Calculated properties

bare TiN(100) vs. a-SiO2, σ(OH) = 4.1 nm⁻², initial uptake of tricarbonyl(trimethylenemethane)ruthenium after the inhibitor trimethoxy(propyl)silane (100 Pa; a layer with a one-molecule gap in each cell wherever it stays), precursor at 10 Pa by transition-state theory on optB88-vdW//r2SCAN+rVV10 (no better than guessing on published processes) (remark: r2SCAN+rVV10 missed its lab check on sticking probabilities; first steps on ideal surfaces, not a film's selectivity; one patch of a glass that a learned potential made; the limits are for a further step that takes 1 s or no time; the reference surface relaxed to a lower form; the slab has a lower form; this approach missed its lab check on selectivity) → lower limit of log10 of the uptake rate on TiN(100) over that on SiO2 at 150 °C -2.8, lower limit of log10 of the uptake rate on TiN(100) over that on SiO2 at 250 °C 4.6, lower limit of log10 of the uptake rate on TiN(100) over that on SiO2 at 350 °C 2.0, upper limit of log10 of the uptake rate on TiN(100) over that on SiO2 at 150 °C 4.6, upper limit of log10 of the uptake rate on TiN(100) over that on SiO2 at 250 °C 12.9, upper limit of log10 of the uptake rate on TiN(100) over that on SiO2 at 350 °C 10.8